Simulation summary

Q: What does DFT (PBEsol) give for BeMg3SeS3 [Cm] (remark: doubtful)?
A: The directionally averaged hole effective mass (harmonic mean) is 0.719 m_e.

Task: estimate the optB88-vdW result for Al₃InSbAs₃ [P3m1] ((101̄0) biaxial strain, ε = +3%).
Answer: E(ε) − E(0) 16.69 meV/atom and avg. in-plane stress (+ = tension) 3.142 GPa

Task: estimate the MACE-MPA-0 (machine-learned potential) result for Ni₃ZnSi₂ (nickel zinc silicide) [P6/mmm].
Answer: G_H 84.40 GPa, Hill Young's modulus E_H 213.8 GPa, elastic constant C11 252.4 GPa, elastic constant C12 86.81 GPa, elastic constant C13 85.49 GPa and elastic constant C33 374.1 GPa

Task: estimate the PET-OMAD-S (machine-learned potential) result for InGaAl₃As₅ (indium gallium aluminum arsenide) [Imm2].
Answer: bulk modulus K 64 GPa

Task: estimate the rVV10 result for TeBr3 [Cm] (at 0.5 GPa) (remark: without LO-TO splitting).
Answer: maximum zone-center phonon frequency (no LO-TO splitting) 209 cm⁻¹

Q: What does HISS give for Cu2Al3 [P-3m1]?
A: The DOS within ~0.4 eV of E_F is 0.189 states/eV per atom and the max. Γ phonon freq. (computed cell) is 361.2 cm⁻¹.

Task: estimate the optB86b-vdW result for Fe₃NiB₂ (iron nickel boride) [Fmm2].
Answer: DOS within ~0.2 eV of E_F 0.719 states/eV per atom, spin polarization around the Fermi energy -18.46 % and maximum site-projected spin moment 2.088 μB

Q: What does DFT (PBEsol) give for Zr₃MnO (zirconium manganese oxide) [Pm3̄m]?
A: The volume is 16.8 Å³/atom.

Task: estimate the MS1 result for PbGe₂Si₅ [P3m1].
Answer: enthalpy of formation 0.18 eV/atom

Task: estimate the DFT (PBEsol) result for MgZnTh₂N₄ (magnesium zinc thorium nitride) [Pmm2].
Answer: volume 15.3 Å³/atom

Task: estimate the DFT (r2SCAN) result for Cs3F2I [P-3m1].
Answer: volume 35.1 Å³/atom

Task: estimate the hybrid DFT (HSE06) result for TlNa₂KBrCl₃ [Pm].
Answer: computed smallest valence-to-conduction band gap at the same k-point 4.710 eV

Q: What does hybrid DFT (HSE06) give for WTa₂SiC₄ [P3m1] ((0001) biaxial strain, ε = -0.8%) (remark: without LO-TO splitting)?
A: The maximum zone-center phonon frequency (no LO-TO splitting) is 760 cm⁻¹.

Task: estimate the DFT (PBEsol) result for BaAu2O2 [I41/amd].
Answer: softest optical mode frequency at q = 0 (negative if unstable) 26.09 cm⁻¹

Task: estimate the AM05 result for CaLa₂Te₃ (calcium lanthanum telluride) [P3̄m1].
Answer: DOS within ~0.2 eV of E_F 0.441 states/eV per atom, G_H 24.18 GPa, Hill Young's modulus E_H 62.75 GPa, elastic constant C11 82.32 GPa, elastic constant C12 28.48 GPa and elastic constant C13 43.58 GPa

Q: What does hybrid DFT (HSE06) give for AlGa₂BP₄ [P3m1] (remark: without LO-TO splitting)?
A: The maximum zone-center phonon frequency (no LO-TO splitting) is 711 cm⁻¹.

Task: estimate the DFT (r2SCAN) result for ordered Li₀.₅K₁.₅S [P4̄m2].
Answer: m_e* 0.38 m_e

Task: estimate the hybrid DFT (HSE06) result for open-framework Si (Si24) [Cmcm] (+1.6% uniaxial strain along [010], other dimensions held) (remark: without LO-TO splitting).
Answer: maximum zone-center phonon frequency (no LO-TO splitting) 529 cm⁻¹
When unstrained Si (diamond, Fd-3m) is measured, the highest zone-centre phonon is 519.5 cm⁻¹ (Raman).

Q: What does RPA@r2SCAN give for VPdSi₂ (vanadium palladium silicide) [P4/mmm]?
A: The enthalpy of formation is -0.20 eV/atom.

Q: What does hybrid DFT (HSE06) give for VMo₂CrO₆ (vanadium molybdenum chromium oxide) [R3]?
A: The volume is 9.6 Å³/atom.

Task: estimate the DFT (r2SCAN) result for CdHg₃ZnS₅ (cadmium mercury zinc sulfide) [R3m] (under an applied pressure of 1.5 GPa) (remark: without LO-TO splitting).
Answer: maximum zone-center phonon frequency (no LO-TO splitting) 332 cm⁻¹

Q: What does DFT (r2SCAN) give for Sc3In [P63/mmc] (on the lattice of Ti3In) (remark: without LO-TO splitting)?
A: The maximum zone-center phonon frequency (no LO-TO splitting) is 324 cm⁻¹.

Task: estimate the LDA (VWN) result for LiK2AlCl6 [Fm-3m] (remark: doubtful).
Answer: directionally averaged hole effective mass (harmonic mean) 1.258 m_e

Task: estimate the DFT (PBEsol) result for In3AlNP3 [Cm] (+5.4% shear strain between [001] and [010]).
Answer: E(ε) − E(0) 7.446 meV/atom and τ_shear 2.115 GPa